First-principles data

Calculations on rhombohedral BiNi2SnO6 (#146) with r²SCAN+U yield a hull distance of 66 meV/atom, a mass density of 7.67 g/cm^3 and a formation energy per atom including spin-orbit coupling of -1.332 eV/atom.

With r2SCAN, we obtain for BaPd(IO3)4 (P1) a shortest I–O distance of 1.80 Å, a shortest Pd–O distance of 2.00 Å and a shortest Ba–O distance of 2.74 Å.